DFT results

## m-ZrO2, Y–Cl defect pair (Y_Zr–Cl_O), charge +1, spin 1/2, on the O site with 3 Zr at a mean 2.09 Å, about C1 symmetry, nucleus: Zr with 6 O at 2.04 to 2.23 Å and 1 Cl at 2.57 Å, 4.92 Å from the atom with the most spin
DFT-HSE06 results
remark: this charge is never the stable one; the isotropic part is numerically unsure by about 3 MHz; the isotropic part lacks core polarization
⁹¹Zr isotropic hyperfine coupling constant: -9.81 MHz